Task: estimate the r2SCAN meta-GGA result for La₂Au in Pnma.
Answer: volume 30.6 Å³/atom

Q: What does r²SCANh give for Hg₃(BO₃)₂ (mercury(II) orthoborate) in R3̄c?
A: The theoretical least direct gap is 3.97 eV and the density is 7.82 g/cm³.

Q: What does r2SCAN meta-GGA give for RbKS in Pnma?
A: The formation energy is -1.25 eV/atom.

Task: estimate the r2SCAN meta-GGA result for Na₂ZrO₃ (sodium zirconium oxide) in C2/m.
Answer: density 4.13 g/cm³, energy above competing phases -162 meV/atom and cohesive energy 5.54 eV/atom
When Na2ZrO3 (C2/c) is measured, the density is 4 g/cm³.

Q: What does r2SCAN meta-GGA give for RuGa₃ in P4₂/mnm?
A: The net magnetic moment is 0.00 μB/atom.

Q: What does r2SCAN meta-GGA give for Li₂FeSiO₄ (lithium iron orthosilicate) in Pmn2₁?
A: The density is 3.29 g/cm³, the energy above competing phases is 35 meV/atom and the cohesive energy is 5.36 eV/atom.

Q: What does r²SCAN+rVV10 give for K₂AgSb in Cmcm?
A: The density is 3.83 g/cm³, the energy above competing phases is -25 meV/atom and the cohesive energy is 2.43 eV/atom.

Q: What does r2SCAN meta-GGA give for HfFe₂Pd₅ in P4/mmm?
A: The volume is 14.8 Å³/atom.